First-principles data

## Pb2ScBiO6 (R-3), +0.75% uniaxial strain along [0001]
SevenNet-l3i5+D3(BJ) (machine-learned potential) results
total energy per atom referenced to zero strain: 0.334 meV/atom
uniaxial tensile stress (negative in compression): 0.989 GPa

## orthorhombic beryllium silicon nitride, -0.8% uniaxial strain along [010]
PET-OMAD-S (machine-learned potential) results
total energy per atom referenced to zero strain: 0.679 meV/atom
uniaxial tensile stress (negative in compression): -3.334 GPa

## cadmium aluminate (Imma), +1.5% biaxial strain in the (001) plane
MACE-MPA-0 (machine-learned potential) results
total energy per atom referenced to zero strain: 3.581 meV/atom
average in-plane stress (tensile positive): 3.429 GPa

## IGZO (R3m), +3% shear strain between [11-20] and [1-100]
r2SCAN results
total energy per atom referenced to zero strain: 1.924 meV/atom
shear stress σ_s: 1.758 GPa

## Sc2GeO5 (C2/c), +1% uniaxial strain along [010]
PET-OMat-S (machine-learned potential) results
total energy per atom referenced to zero strain: 0.697 meV/atom
uniaxial tensile stress (negative in compression): 1.719 GPa

## ordered Cu2ZnSi0.5Ge0.5Se3Te (Pm), +3.6% shear strain between [010] and [100]
PBEsol results
total energy per atom referenced to zero strain: 2.849 meV/atom
shear stress σ_s: 1.143 GPa

## hafnium oxide (Pmn21), +1.12% shear strain between [100] and [010]
r2SCAN results
total energy per atom referenced to zero strain: 0.399 meV/atom
shear stress σ_s: 1.023 GPa

## In2Ge2O7 (Fd-3m), +1.5% biaxial strain in the (111) plane, other dimensions held
PET-OMAD-S (machine-learned potential) results
total energy per atom referenced to zero strain: 6.262 meV/atom
average in-plane stress (tensile positive): 6.104 GPa

## cobalt nickel phosphide CoNiP (P4/nmm), -3% biaxial strain in the (100) plane
WC results
total energy per atom referenced to zero strain: 23.91 meV/atom
average in-plane stress (tensile positive): -12.61 GPa

## BaLiBi (P63/mmc), +1.8% shear strain between [0001] and [1-100]
MACE-MPA-0 (machine-learned potential) results
total energy per atom referenced to zero strain: 0.728 meV/atom
shear stress σ_s: 0.388 GPa

## Ag9Cu intermetallic (C2/m), +2% uniaxial strain along [001]
PET-OMat-S (machine-learned potential) results
total energy per atom referenced to zero strain: 0.836 meV/atom
uniaxial tensile stress (negative in compression): 0.671 GPa

## ordered Pb2SnS1.5Se1.5 (Cm), -0.5% biaxial strain in the (100) plane
r2SCAN results
total energy per atom referenced to zero strain: 0.255 meV/atom
average in-plane stress (tensile positive): -0.233 GPa

## MgGa2SSe3 (P1), +2% uniaxial strain along [001], other dimensions held
PBEsol results
total energy per atom referenced to zero strain: 1.974 meV/atom
uniaxial tensile stress (negative in compression): 1.379 GPa

## Ba2SrY3Ag3Sn3 (Imm2), +1% biaxial strain in the (100) plane
SevenNet-l3i5 (machine-learned potential) results
total energy per atom referenced to zero strain: 0.520 meV/atom
average in-plane stress (tensile positive): 0.279 GPa

## cubic perovskite barium zirconate, -3% biaxial strain in the (110) plane, other dimensions held
TM results
total energy per atom referenced to zero strain: 36.03 meV/atom
average in-plane stress (tensile positive): -13.48 GPa

## sodium scandium gallium nitride Na3Sc3Ga2N6 (P-6), -0.8% biaxial strain in the (0001) plane
r2SCAN results
total energy per atom referenced to zero strain: 1.105 meV/atom
average in-plane stress (tensile positive): -1.539 GPa

## Al3N2As (I-4m2), +1.5% biaxial strain in the (001) plane
r2SCAN results
total energy per atom referenced to zero strain: 2.992 meV/atom
average in-plane stress (tensile positive): 2.415 GPa

## gold copper bromide AuCuBr6 (R-3), -2% biaxial strain in the (0001) plane
PET-OMat-S (machine-learned potential) results
total energy per atom referenced to zero strain: 1.152 meV/atom
average in-plane stress (tensile positive): -0.341 GPa

## barium silver copper germanide Ba2Ag4CuGe3 (P-4m2), +1.5% biaxial strain in the (001) plane
SCAN results
total energy per atom referenced to zero strain: 2.716 meV/atom
average in-plane stress (tensile positive): 1.300 GPa

## Lu2C2N4O (C2/c), -1% biaxial strain in the (001) plane
r2SCAN results
total energy per atom referenced to zero strain: 2.158 meV/atom
average in-plane stress (tensile positive): -2.495 GPa

## TiRuRhAl intermetallic (F-43m), -1.2% biaxial strain in the (110) plane
PET-MAD-S 1.6 (machine-learned potential) results
total energy per atom referenced to zero strain: 4.857 meV/atom
average in-plane stress (tensile positive): -4.753 GPa

## RhSn4 intermetallic (P3121), +2% biaxial strain in the (11-20) plane
MACE-MPA-0 (machine-learned potential) results
total energy per atom referenced to zero strain: 6.569 meV/atom
average in-plane stress (tensile positive): 2.161 GPa

## A15 Cr3Rh (Pm-3n), +4.5% shear strain between [110] and [001]
SevenNet-0 (machine-learned potential) results
total energy per atom referenced to zero strain: 1.106 meV/atom
shear stress σ_s: 0.646 GPa

## ilmenite-type ZnSiO3 (R-3), +1% biaxial strain in the (10-10) plane
rigid-ion Morse (force field) results
total energy per atom referenced to zero strain: 1.989 meV/atom
average in-plane stress (tensile positive): 3.409 GPa